LiO8 [Cm], at 6 GPa by DFT (r2SCAN) (remark: without LO-TO splitting) -> top optical phonon 1556 cm⁻¹
ordered Sn$_{0.2}$Si$_{0.8}$C [R3m, No. 160] by DFT (PBEsol) (remark: without LO-TO splitting) -> top optical phonon 925 cm⁻¹
NbGe2 [I4/mmm], on the lattice of VGe2 by DFT-LDA (remark: without LO-TO splitting) -> top optical phonon 262 cm⁻¹
BaCuO$_{4}$ [P$\bar{1}$, No. 2] by DFT (r2SCAN) (remark: without LO-TO splitting) -> top optical phonon 1203 cm⁻¹
Ta$_{4}$W [R$\bar{3}$m, No. 166] by HSE03 (remark: without LO-TO splitting) -> top optical phonon 175 cm⁻¹
Ge$_{2}$MgPtSr [I$\bar{4}$m2, No. 119], under biaxial strain of +2.25% in the (001) plane by HSE12 (remark: without LO-TO splitting) -> top optical phonon 280 cm⁻¹
TiIrGe [P-6m2], -1.5% uniaxial strain along [0001] by DFT (r2SCAN) (remark: without LO-TO splitting) -> top optical phonon 260 cm⁻¹
Mo$_{2}$VZr$_{2}$ [R$\bar{3}$m, No. 166] by DFT (PBEsol) (remark: without LO-TO splitting) -> top optical phonon 234 cm⁻¹
As$_{3}$In$_{5}$O$_{2}$S [Pmm2, No. 25] by DFT (PBEsol) (remark: without LO-TO splitting) -> top optical phonon 498 cm⁻¹
Ag$_{3}$Pt$_{5}$ [Cmmm, No. 65] by EAM (force field) (remark: without LO-TO splitting) -> top optical phonon 202 cm⁻¹
GaNi$_{4}$Y [Cmmm, No. 65] by DFT (PBEsol) (remark: without LO-TO splitting) -> top optical phonon 321 cm⁻¹
MnHfN2 [P3m1], on the lattice of ZnHfN2 by hybrid DFT (HSE06) (remark: without LO-TO splitting) -> top optical phonon 727 cm⁻¹
Zr2Ir [I4/mcm], +1.5% shear strain between [100] and [001] by DFT (PBEsol) (remark: without LO-TO splitting) -> top optical phonon 209 cm⁻¹
Ga2STe2 [Imm2] by DFT (r2SCAN) (remark: without LO-TO splitting) -> top optical phonon 370 cm⁻¹
Mg2CdZnSe4 [R3m] by DFT (r2SCAN) (remark: without LO-TO splitting) -> top optical phonon 326 cm⁻¹
PtTe3 [P4/mmm] by DFT (PBEsol) (remark: without LO-TO splitting) -> top optical phonon 195 cm⁻¹